Simulation summary

| Compound | System | Theory | Remark | Quadrupole coupling eQVzz/h of ⁶⁹Ga [MHz] | Net spin on the atom (in its Voronoi cell) [electrons] |
|---|---|---|---|---|---|
| wurtzite gallium(III) nitride | Li at the Ga position, charge +1, spin 3/2, about Cs symmetry, nucleus: Ga with 4 N at 1.92 to 1.95 Å, 1.95 Å from the atom with the most spin, mean of 4 alike | PBEsol on HSE06 geometries | a lower, rearranged state exists; the ground state is unsure | 8.78 | 0.000 |